Simulation summary

Interstitial Cl in wurtzite AlN in P63mc was studied in DFT (r2SCAN), where its distance from the Cl atom to its nearest neighbour, N (charge +1) equals 1.71 Å and its distance from the Cl atom to its nearest neighbour, Al (charge -1) equals 2.06 Å.

Within DFT (r2SCAN), interstitial Cl in GaAl7N8 in Cm (an ordered alloy) is found to have a distance from the Cl atom to its nearest neighbour, N (charge +1) of 1.70 Å and a distance from the Cl atom to its nearest neighbour, Al (charge -1) of 2.17 Å.